compound, symmetry, system, functional, remark, result
4H-silicon carbide, P6₃mc, "boron atom occupying a silicon lattice site next to a scandium atom occupying a silicon lattice site, 4H polytype, charge -1, spin 1/2, on the hexagonal site of Si and the quasi-cubic site of Si, about Cs symmetry, nucleus: Si with 4 C at 1.87 to 1.90 Å, 1.88 Å from the atom with the most spin, mean of 2 alike", r²SCAN on HSE06 geometries, the isotropic part lacks core polarization, ²⁹Si isotropic hf coupling (Axx + Ayy + Azz)/3 28.3 MHz; anisotropic HF interaction constant b for ²⁹Si (defined by A∥ = a + 2b) 0.41 MHz
cubic Sc2O3, Ia-3, "Al on Sc's site, on the Sc site with 6 O neighbours at a mean 2.12 Å, net spin 0 μB at charge 0 and 1 μB at charge -1", r2SCAN meta-GGA, "one charge would lose its carrier to a band; from an extrapolated curve; such barriers missed their lab check, and real ones can be far lower", "classical barrier to electron trapping by the defect in charge state 0, from configuration-coordinate curves 0.39 eV; Marcus electron-capture barrier, q = 0 0.40 eV"